Q: What does transition-state theory on HSE06-D3(BJ)//r²SCAN+rVV10 give for the reaction O-H* + Ru(tmm)(CO)3 → O-Ru(CO)3(tmm·H)* (Ru(tmm)(CO)3 = tricarbonyl(trimethylenemethane)ruthenium) at a full inhibitor layer of acetylacetone (enol) (bound by Hacac + OH* → C5H7O2* + H2O; 3.1 per nm²), less one molecule per cell, on amorphous Ta2O5 with 4.7 OH per nm² (1.27 nm² cell, gas at 10 Pa) (remark: not checked against measurements; one patch of a glass that a learned potential made; the product can fall back, so it assumes a further step that takes 1 s; the slab has a lower form; with estimated vibrations)?
A: The log₁₀ of the net reaction rate per surface site (s⁻¹) at 150 °C, side reactions ignored is -8.0, the log₁₀ of the net reaction rate per surface site (s⁻¹) at 250 °C, side reactions ignored is -9.2 and the log₁₀ of the net reaction rate per surface site (s⁻¹) at 350 °C, side reactions ignored is -10.0.